compound & symmetry & system & functional & mean nearest-neighbour distance [Å] & separation of the film's two opposite outermost atomic planes [Å] & shortest interatomic distance [Å] \\
\hline
HfSiC$_{2}$ & No. 156 & (11$\bar{2}$0) surface, 8.3 Å film & LDA & 1.900 & 7.017 & 1.778 \\